DFT results

| Compound | Symmetry | System | Functional | Remark | Result | lab value |
|---|---|---|---|---|---|---|
| rhombohedral Al₄Ni₂AgIr | #166 | - | PET-OMat-S (machine-learned potential) | - | formation energy -0.5 eV per atom | - |
| triclinic InSbSe₄ | #1 | - | HSE06+D3(BJ) | doubtful: it includes the strain energy of another functional's geometry | energy relative to the P2/m order -26.83 meV/atom | - |
| InAlPSb | P3m1 | - | DFT-r2SCAN | - | bulk modulus 61 GPa | - |
| rhombohedral AlY₃O₆ | #146 | under an applied pressure of 3 GPa | DFT-PBEsol | without LO-TO splitting | highest zone-center phonon 662 cm⁻¹ | - |
| orthorhombic Pt₃Pd₃V₂ | #47 | - | SevenNet-0 (machine-learned potential) | - | volume 15 Å³ per atom | - |
| orthorhombic PbSnIn₂Au₈Sb₄ | #65 | - | DFT-r2SCAN | - | density of states within about 0.4 eV of the Fermi level 0.414 states/eV per atom | - |
| Cd4Se3Te | Cm | +1.2% biaxial strain in the (100) plane | MACE-MPA-0 (machine-learned potential) | - | volume 32 Å³ per atom | - |
| TaZn7 | Fm-3m | - | DFT-PBEsol | - | density of states within about 0.2 eV of the Fermi level 0.284 states/eV per atom | - |
| triclinic Mo₂MgCaN₆ | #1 | biaxially strained by +2% in the (010) plane | DFT-PBEsol | doubtful: it relaxed to a cell whose proportions differ from the given one's by over 8% | volume 14 Å³ per atom | - |
| tetragonal PtW₈ | #139 | - | DFT-PBEsol | - | density of states within about 0.2 eV of the Fermi level 0.812 states/eV per atom | - |
| monoclinic SrO₆Br₂ | #15 | - | SevenNet-0 (machine-learned potential) | without LO-TO splitting | highest zone-center phonon 768 cm⁻¹ | - |
| cubic CsPo | #216 | - | DFT-PBEsol | - | formation energy 0.0 eV per atom | - |
| Zr5SSe9 | P3m1 | -3% biaxial strain in the (0001) plane, other dimensions held | rVV10 | - | mean in-plane stress, positive in tension -4.368 GPa | - |
| tetragonal AlNi₁₂Sb₃ | #123 | - | HSEsol | - | density of states within about 0.4 eV of the Fermi level 0.365 states/eV per atom | - |
| triclinic RuOsZr₈ | #2 | ε_[001] = -1.6%, uniaxial | DFT-r2SCAN | - | calculated band gap 0.0 eV | - |
| monoclinic C₆H₇N₃O₃ | #14 | biaxially strained by -0.8% in the (001) plane | rVV10 | - | calculated band gap 2.9 eV | - |
| BaAg2IrF8 | P2/m | - | DFT-PBEsol | - | density of states within about 0.4 eV of the Fermi level 0.469 states/eV per atom; spin polarisation near the Fermi level -41.16 %; largest spin moment on one atom 0.416 μB | - |
| tetragonal InCuMg₂S₄ | #121 | - | DFT-HSE06 | - | formation energy -1.1 eV per atom | - |
| tetragonal Pd₆FeHf | #123 | - | vdW-DF-cx | - | magnetic moment 0.5 μB per atom | - |
| cubic VNaBr₆ | #216 | - | rSCAN | - | volume 32 Å³ per atom | - |
| tetragonal CdSiP₂ (cadmium silicon diphosphide) | #122 | biaxially strained by -1.5% in the (001) plane | DFT-HSE06 | - | calculated smallest direct gap 2.172 eV; hole mass (harmonic mean over directions) 0.326 m_e; energy relative to the unstrained cell 3.368 meV/atom; mean in-plane stress, positive in tension -1.724 GPa | unstrained CdSiP2 (chalcopyrite, I-42d): smallest direct gap = 2.75 eV (300 K, electroreflectance), hole mass = 0.7 m_e |
| rhombohedral Ba₂NCl | #166 | - | HSE06@PBE | - | calculated smallest direct gap 2.050 eV | - |
| tetragonal Ca₇Sb₃O₂ | #139 | - | DFT-r2SCAN | - | bulk modulus 52 GPa | - |
| triclinic Li₂Pt₂La₄In₇Mg | #1 | biaxially strained by -1.5% in the (001) plane | DFT-PBEsol | - | density of states within about 0.4 eV of the Fermi level 0.614 states/eV per atom; energy relative to the unstrained cell 3.519 meV/atom; mean in-plane stress, positive in tension -1.672 GPa | - |